According to r²SCAN, NiPSe [Pmn2<sub>1</sub>, no. 31] has a lowest q = 0 optical phonon frequency ν<sub>opt</sub> (minus sign if imaginary) of 126.9 1/cm.

At the vdW-DF2 level, BiLi₄RbCsSb [Pmm2] (at 2 GPa) shows a lowest q = 0 optical phonon frequency ν<sub>opt</sub> (minus sign if imaginary) of 41.47 1/cm.

According to r²SCAN+D3(BJ), pyrochlore La2Hf2O7 [Fd-3m] has a lowest q = 0 optical phonon frequency ν<sub>opt</sub> (minus sign if imaginary) of 55.25 1/cm, an average electronic part of the relative permittivity of 4.307, a long-wavelength refractive index n<sub>∞</sub> averaged over polarisation directions of 2.075 and a n<sub>e</sub> − n<sub>o</sub> of 0.000.

According to PBEsol, In<sub>2</sub>Ir [P4/mmm, no. 123] has a lowest q = 0 optical phonon frequency ν<sub>opt</sub> (minus sign if imaginary) of 88.76 1/cm, a ρ<sub>ph</sub>(300 K) in the ab plane of 11.03 micro-ohm cm, a c-axis ρ<sub>e</sub>-ph at room temperature of 8.574 micro-ohm cm, an electron-phonon mass enhancement parameter λ of 0.226 and a conduction-electron mean free path at room temperature of 16.41 nm.